DFT results

ZnAlBO4 in Pnma / r2SCAN meta-GGA / ΔEf -2.58 eV atom⁻¹
orthorhombic iron(III) titanate (Fe2TiO5) in Cmc2_1, No. 36, elements: metals / r2SCAN+U / E_form of the lowest-energy stoichiometric antisite pair 0.09 eV